| compound | symmetry | system | functional | result |
|---|---|---|---|---|
| AlO₂Pd | P6₃/mmc | - | SevenNet-l3i5 (machine-learned potential) | lowest optical-branch frequency at the BZ center (negative for an imaginary mode) 63.67 cm⁻¹ |
| Rb2VF4 | I4/mmm | +1% biaxial strain in the (001) plane, other dimensions held | PBEsol+DMFT | calculated VBM–CBM gap 3.79 eV |
| AgLiSe₄SiZn | I-4 | - | DFT-PBEsol | single-crystal elastic constant C13 39.10 GPa; single-crystal elastic constant C33 68.46 GPa; single-crystal elastic constant C44 19.17 GPa; Poisson's ratio from the Hill-averaged bulk and shear moduli 0.339; aggregate compressional wave velocity V_P 3.919 km/s; transverse acoustic velocity v_T in polycrystalline form 1.936 km/s |
| CsLiSeO4 | F-43m | - | DFT-PBEsol | ε_s 7.8 |